| Crystal | Case | Theory | Remark | Enthalpy at 298 K relative to the separated reactants [kJ/mol] |
|---|---|---|---|---|
| the product complex of the gas-phase protolysis SiF(NH2)3 + NH3 → Si(NH2)4 + HF | singlet | ωB97M-V//ωB97X-D3(BJ) | not checked against measurements | 44.0 |
| reactant complex of the gas-phase ligand exchange Ti(CH3CH(CH3)O)4 + SiH2Cl2 → Ti(CH3CH(CH3)O)3Cl + SiH2ClOCH(CH3)2 | singlet | PW6B95-D3(BJ)//ωB97X-D3(BJ) | not checked against measurements | -32.0 |
| the reactant complex of the gas-phase insertion TaCl5 + GeH2 → Ta(GeH2Cl)Cl4 | singlet | r²SCAN-D4//ωB97X-D3(BJ) | not checked against measurements | -111.7 |
| the product complex of the gas-phase ligand exchange GaH2(CH3) + AlH3 → GaH3 + AlH2(CH3) | singlet | PBE0-D3(BJ)//ωB97X-D3(BJ) | not checked against measurements | -147.7 |
| reactant complex of the gas-phase ligand exchange SiH(N(CH3)2)3 + Zn(C2H5)2 → SiH(CH2CH3)(N(CH3)2)2 + Zn(N(CH3)2)(C2H5) | singlet | PW6B95-D3(BJ)//ωB97X-D3(BJ) | not checked against measurements | -42.3 |
| the reactant complex of the gas-phase ligand exchange Al(C2H5)(CH3)Cl + Zn(C2H5)2 → Al(C2H5)2Cl + Zn(C2H5)(CH3) | singlet | ωB97M-V//ωB97X-D3(BJ) | not checked against measurements | -71.0 |
| reactant-side complex (gas-phase ligand exchange, CuI + TiCl4 → CuCl + TiCl3I) | singlet | r²SCAN-D4//ωB97X-D3(BJ) | not checked against measurements | -111.7 |
| product complex of the gas-phase ligand exchange Ni(CH2CHCH2)Cp + SiH(CH3)3 → NiHCp + Si(CH2CHCH2)(CH3)3 | singlet | ωB97M-V//ωB97X-D3(BJ) | not checked against measurements | -21.1 |